{"compound": "MgCdSi2P4", "space_group": "I-4", "system": "temperature: 300, grain: 50", "method": "DFT-r2SCAN", "lattice thermal conductivity in its best direction at 300 K by the Boltzmann equation in r2SCAN [W/(m K)]": 13.91, "mean lattice thermal conductivity with one isotope of each element at 300 K by the Boltzmann equation in r2SCAN [W/(m K)]": 13.87, "share of the heat-carrying phonons' scattering that is by four-phonon collisions at 300 K by the Boltzmann equation in r2SCAN [%]": 7.4, "free path beyond which half of the heat is carried at 300 K by the Boltzmann equation in r2SCAN [nm]": 278.2, "lattice thermal conductivity along a at 300 K by the Boltzmann equation in r2SCAN [W/(m K)]": 13.91, "lattice thermal conductivity along b at 300 K by the Boltzmann equation in r2SCAN [W/(m K)]": 13.91}
{"compound": "Li2Ti3O7", "space_group": "P21/m", "method": "DFT-r2SCAN", "density [g/cm³]": 3.43, "energy above competing phases [meV/atom]": 20, "cohesive energy [eV/atom]": 6.17}
{"compound": "rhombohedral Ba2CuGa", "space_group": "R3m, No. 160", "method": "Meep, on r2SCAN", "wire-grid extinction ratio at 365 nm [dB]": 12.3, "wire-grid transmittance at 365 nm [%]": 60}
{"compound": "Mg6InGa3", "space_group": "P21/m", "method": "G0W0 from r2SCAN", "lifetime of electrons at 2 eV by G0W0 [fs]": 9.5, "inelastic mean free path of electrons at 2 eV by G0W0 [nm]": 8.6, "inelastic mean free path of electrons at 5 eV by G0W0 [nm]": 1.89, "lifetime of holes at 2 eV by G0W0 [fs]": 7.4, "inelastic mean free path of holes at 2 eV by G0W0 [nm]": 6.6}
{"compound": "orthorhombic BaZnCl4", "space_group": "Pnna, No. 52", "method": "r2SCANh", "electronic permittivity": 2.78, "lowest optical vibration at Γ [cm⁻¹]": 20, "highest vibration at Γ, with the longitudinal shift [cm⁻¹]": 315}
{"compound": "rhombohedral Li8Cd3", "space_group": "R-3m, No. 166", "method": "linear response in r2SCAN", "electron-phonon coupling λ": 0.63}
{"compound": "smithsonite (ZnCO3)", "space_group": "R-3c", "method": "DFT-HSE06", "calculated band gap [eV]": 5.86}
{"compound": "Hg2BeTe3", "space_group": "Cc", "system": "(33-1) surface", "method": "r2SCAN+rVV10", "surface energy [J/m²]": 0.34}